Calculated properties

r²SCAN predicts that Cr$_{2}$RuSe$_{4}$ (#2) has an electron density of states mass of 7.7 m_e, an effective density of conduction states at 300 K of 5.4e+20 per cm³, a distance to the next conduction band of its spin of 0.01 eV, a hole mass of 1.2 m_e, a hole density of states mass of 2.0 m_e and an effective density of valence states at 300 K of 6.9e+19 per cm³.
r²SCAN predicts that CaReN$_{3}$ (#15) has an electron density of states mass of 4.3 m_e, an effective density of conduction states at 300 K of 2.2e+20 per cm³, a distance to the next conduction band of 0.00 eV, a hole mass of 3.3 m_e, a hole density of states mass of 3.3 m_e and an effective density of valence states at 300 K of 1.5e+20 per cm³.
r²SCAN predicts that CaCdSi$_{2}$O$_{6}$ (#2) has an electron density of states mass of 0.48 m_e, an effective density of conduction states at 300 K of 8.3e+18 per cm³, a distance to the next conduction band of 2.08 eV, a hole mass of 4.6 m_e, a hole density of states mass of 6.9 m_e and an effective density of valence states at 300 K of 4.6e+20 per cm³.
r²SCAN+rVV10 predicts that Na8SnSb4 (Fd-3m) has an electron density of states mass of 0.21 m_e, an effective density of conduction states at 300 K of 2.3e+18 per cm³, a distance to the next conduction band of 0.42 eV, a hole mass of 1.6 m_e, a hole density of states mass of 6.8 m_e and an effective density of valence states at 300 K of 4.4e+20 per cm³.
r²SCAN gives Ti2NiPdGe2 (Pm) an electron density of states mass of 1.1 m_e, an effective density of conduction states at 300 K of 2.8e+19 per cm³, a distance to the next conduction band of 0.18 eV, a hole mass of 1.6 m_e, a hole density of states mass of 2.6 m_e and an effective density of valence states at 300 K of 1e+20 per cm³.
r²SCAN+rVV10 gives Cs4SnO4 (P21/c) an electron density of states mass of 0.38 m_e, an effective density of conduction states at 300 K of 5.9e+18 per cm³, a distance to the next conduction band of 1.12 eV, a hole mass of 17 m_e, a hole density of states mass of 15 m_e and an effective density of valence states at 300 K of 1.5e+21 per cm³.
r²SCAN gives Ag7TaS6 (Pc) an electron density of states mass of 0.30 m_e, an effective density of conduction states at 300 K of 4.1e+18 per cm³, a distance to the next conduction band of 0.50 eV, a hole mass of 1.3 m_e, a hole density of states mass of 2.1 m_e and an effective density of valence states at 300 K of 7.4e+19 per cm³.
r²SCAN+U predicts that Co$_{2}$OF$_{3}$ (#74) has an electron density of states mass of 8.3 m_e, an effective density of conduction states at 300 K of 6.1e+20 per cm³, a distance to the next conduction band of its spin of 0.10 eV, a distance to the conduction bottom of the other spin of 2.24 eV, a hole mass of 6.0 m_e and a hole density of states mass of 9.8 m_e.
r²SCAN predicts that Na$_{4}$CuAgP$_{2}$ (#12) has an electron density of states mass of 0.49 m_e, an effective density of conduction states at 300 K of 8.5e+18 per cm³, a distance to the next conduction band of 0.10 eV, a hole mass of 0.73 m_e, a hole density of states mass of 0.98 m_e and an effective density of valence states at 300 K of 2.4e+19 per cm³.
r²SCAN predicts that MnScInS$_{3}$ (#62) has an electron density of states mass of 2.4 m_e, an effective density of conduction states at 300 K of 9.2e+19 per cm³, a distance to the next conduction band of its spin of 0.00 eV, a hole mass of 2.0 m_e, a hole density of states mass of 3.2 m_e and an effective density of valence states at 300 K of 1.4e+20 per cm³.
r²SCAN+rVV10 gives CsTmZnTe$_{3}$ (#63) an electron density of states mass of 1.2 m_e, an effective density of conduction states at 300 K of 3.3e+19 per cm³, a distance to the next conduction band of 0.29 eV, a hole mass of 0.44 m_e, a hole density of states mass of 0.73 m_e and an effective density of valence states at 300 K of 1.6e+19 per cm³.
r²SCAN+U predicts that MgV$_{2}$O$_{2}$F$_{6}$ (#1) has an electron density of states mass of 5.0 m_e, an effective density of conduction states at 300 K of 2.8e+20 per cm³, a distance to the next conduction band of its spin of 0.83 eV, a distance to the conduction bottom of the other spin of 0.86 eV, a hole mass of 10 m_e and a hole density of states mass of 15 m_e.
r²SCAN+rVV10 gives C$_{13}$H$_{15}$Cl$_{2}$NO$_{3}$Ru (#2) an electron density of states mass of 6.7 m_e, an effective density of conduction states at 300 K of 4.3e+20 per cm³, a distance to the next conduction band of 0.00 eV, a hole mass of 11 m_e, a hole density of states mass of 9.5 m_e and an effective density of valence states at 300 K of 7.4e+20 per cm³.
r²SCAN gives PaVO$_{4}$ (#65) an electron density of states mass of 2.2 m_e, an effective density of conduction states at 300 K of 7.9e+19 per cm³, a distance to the next conduction band of its spin of 0.86 eV, a distance to the conduction bottom of the other spin of 0.88 eV, a hole mass of 3.3 m_e and a hole density of states mass of 2.1 m_e.
r²SCAN gives La3BiO7 (Cmcm) an electron density of states mass of 0.76 m_e, an effective density of conduction states at 300 K of 1.7e+19 per cm³, a distance to the next conduction band of 1.16 eV, a hole mass of 2.2 m_e, a hole density of states mass of 2.6 m_e and an effective density of valence states at 300 K of 1e+20 per cm³.
r²SCAN predicts that Li$_{3}$Y$_{2}$ScS$_{6}$ (#12) has an electron density of states mass of 1.2 m_e, an effective density of conduction states at 300 K of 3.3e+19 per cm³, a distance to the next conduction band of 0.43 eV, a hole mass of 0.96 m_e, a hole density of states mass of 2.8 m_e and an effective density of valence states at 300 K of 1.2e+20 per cm³.
r²SCAN+rVV10 gives Rb2NaUTe4 (P2/m) an electron density of states mass of 6.9 m_e, an effective density of conduction states at 300 K of 4.6e+20 per cm³, a distance to the next conduction band of its spin of 0.05 eV, a hole mass of 2.3 m_e, a hole density of states mass of 3.3 m_e and an effective density of valence states at 300 K of 1.5e+20 per cm³.
r²SCAN+rVV10 predicts that CsNaMg$_{2}$P$_{2}$ (#99) has an electron density of states mass of 0.25 m_e, an effective density of conduction states at 300 K of 3.1e+18 per cm³, a distance to the next conduction band of 0.94 eV, a hole mass of 0.92 m_e, a hole density of states mass of 3.2 m_e and an effective density of valence states at 300 K of 1.4e+20 per cm³.
r²SCAN+rVV10 predicts that CaGa2Cl8 (C2/m) has an electron density of states mass of 0.61 m_e, an effective density of conduction states at 300 K of 1.2e+19 per cm³, a distance to the next conduction band of 0.68 eV, a hole mass of 6.1 m_e, a hole density of states mass of 9.0 m_e and an effective density of valence states at 300 K of 6.8e+20 per cm³.
r²SCAN predicts that PdSiSe (Pca21) has an electron density of states mass of 0.35 m_e, an effective density of conduction states at 300 K of 5.1e+18 per cm³, a distance to the next conduction band of 0.68 eV, a hole mass of 0.38 m_e, a hole density of states mass of 1.0 m_e and an effective density of valence states at 300 K of 2.7e+19 per cm³.
r²SCAN+rVV10 gives HgI$_{2}$Cl (#1) an electron density of states mass of 2.6 m_e, an effective density of conduction states at 300 K of 1.1e+20 per cm³, a distance to the next conduction band of 0.58 eV, a hole mass of 2.4 m_e, a hole density of states mass of 4.9 m_e and an effective density of valence states at 300 K of 2.7e+20 per cm³.
r²SCAN+rVV10 predicts that Ca$_{6}$Br$_{5}$Cl$_{7}$ (#38) has an electron density of states mass of 0.83 m_e, an effective density of conduction states at 300 K of 1.9e+19 per cm³, a distance to the next conduction band of 0.22 eV, a hole mass of 2.4 m_e, a hole density of states mass of 2.1 m_e and an effective density of valence states at 300 K of 7.9e+19 per cm³.
r²SCAN predicts that Ca$_{3}$Ge$_{4}$ (#176) has an electron density of states mass of 3.1 m_e, an effective density of conduction states at 300 K of 1.4e+20 per cm³, a distance to the next conduction band of 0.00 eV, a hole mass of 1.3 m_e, a hole density of states mass of 3.8 m_e and an effective density of valence states at 300 K of 1.8e+20 per cm³.
r²SCAN gives Ca4SiN4 (P-1) an electron density of states mass of 0.49 m_e, an effective density of conduction states at 300 K of 8.6e+18 per cm³, a distance to the next conduction band of 0.54 eV, a hole mass of 1.9 m_e, a hole density of states mass of 4.1 m_e and an effective density of valence states at 300 K of 2.1e+20 per cm³.
r²SCAN gives silver vanadium trioxide (#148) an electron density of states mass of 13 m_e, an effective density of conduction states at 300 K of 1.1e+21 per cm³, a distance to the next conduction band of 0.11 eV, a hole mass of 2.4 m_e, a hole density of states mass of 4.7 m_e and an effective density of valence states at 300 K of 2.6e+20 per cm³.
r²SCAN+rVV10 predicts that C$_{6}$H$_{16}$CdN$_{2}$O$_{11}$ (#15) has an electron density of states mass of 7.7 m_e, an effective density of conduction states at 300 K of 5.3e+20 per cm³, a distance to the next conduction band of 0.00 eV, a hole mass of 26 m_e, a hole density of states mass of 21 m_e and an effective density of valence states at 300 K of 2.4e+21 per cm³.
r²SCAN+rVV10 predicts that C12H13N3O4 (Cc) has an electron density of states mass of 15 m_e, an effective density of conduction states at 300 K of 1.4e+21 per cm³, a distance to the next conduction band of 0.00 eV, a hole mass of 9.4 m_e, a hole density of states mass of 12 m_e and an effective density of valence states at 300 K of 1e+21 per cm³.
r²SCAN+rVV10 gives Rb$_{5}$P$_{4}$ (#12) an electron density of states mass of 3.6 m_e, an effective density of conduction states at 300 K of 1.7e+20 per cm³, a distance to the next conduction band of its spin of 0.87 eV, a hole mass of 1.7 m_e, a hole density of states mass of 3.3 m_e and an effective density of valence states at 300 K of 1.5e+20 per cm³.
r²SCAN+rVV10 gives Cs$_{2}$PuO$_{5}$ (#123) an electron density of states mass of 30 m_e, an effective density of conduction states at 300 K of 4.1e+21 per cm³, a distance to the next conduction band of 0.80 eV, a hole mass of 3.1 m_e, a hole density of states mass of 5.2 m_e and an effective density of valence states at 300 K of 3e+20 per cm³.
r²SCAN predicts that CeMg$_{4}$N$_{4}$ (#12) has an electron density of states mass of 7.2 m_e, an effective density of conduction states at 300 K of 4.9e+20 per cm³, a distance to the next conduction band of 0.05 eV, a hole mass of 2.9 m_e, a hole density of states mass of 8.2 m_e and an effective density of valence states at 300 K of 5.9e+20 per cm³.
r²SCAN predicts that KLi4AlO4 (P21/c) has an electron density of states mass of 0.56 m_e, an effective density of conduction states at 300 K of 1e+19 per cm³, a distance to the next conduction band of 0.48 eV, a hole mass of 6.6 m_e, a hole density of states mass of 6.2 m_e and an effective density of valence states at 300 K of 3.9e+20 per cm³.
r²SCAN+rVV10 predicts that C$_{9}$H$_{14}$Br$_{4}$ (#2) has an electron density of states mass of 9.6 m_e, an effective density of conduction states at 300 K of 7.5e+20 per cm³, a distance to the next conduction band of 0.01 eV, a hole mass of 9.5 m_e, a hole density of states mass of 6.8 m_e and an effective density of valence states at 300 K of 4.4e+20 per cm³.